DFT results

Task: estimate the r2SCAN result for Mg2GaGe2P5 (C2221).
Answer: theoretical VBM–CBM gap 1.63 eV

Task: estimate the HSE06 result for K₂PdSe₂ (potassium palladium selenide) (Cmc2₁).
Answer: theoretical VBM–CBM gap 2.02 eV